Calculated properties

amorphous InGaZnO4, O atom (bonded to 2 In and 1 Ga; 3.67 Å from the defect) at an O vacancy (charge 0; the missing O was bonded to 2 In and 1 Zn; nearest metals In at 1.7 Å, In at 2.0 Å, Zn at 2.6 Å, Ga at 3.4 Å and Ga at 3.7 Å)
functional: HSE06 on r2SCAN geometries
remark: such values missed their lab check; a learned potential made the glass
¹⁷O C_Q: 6.14 MHz